Calculated properties

Q: What does r2SCAN meta-GGA give for Au at the Σ11 (332)[1-10] symmetric tilt grain boundary in bcc Mo (most stable site, one solute atom per 0.93 nm²)?
A: The shortest Au-Mo distance from the solute is 2.60 Å, the Bader charge of the Au solute is -1.29 e and the Voronoi volume of the Au solute is 16.2 Å³.